Computed values

| Crystal | Method | Specific resistance [fΩ m²] |
|---|---|---|
| Σ = 13 (134) boundary in molybdenum with two atoms missing (one from the expanded site, one from the compressed site) | LDA (SIESTA, on a learned potential's structure, single-ζ) | 0.723 |